{"compound": "Ga5ZnAg4", "space_group": "No. 12", "method": "DFT-r2SCAN", "absorption of a small sphere in water (400 to 700 nm) [μm²/μm³]": 12, "absorption of a small sphere in water (700 to 1350 nm) [μm²/μm³]": 2.3}
{"compound": "TaMnSrO5", "space_group": "No. 15", "method": "r2SCAN+U", "net magnetic moment [μB/atom]": 0.0}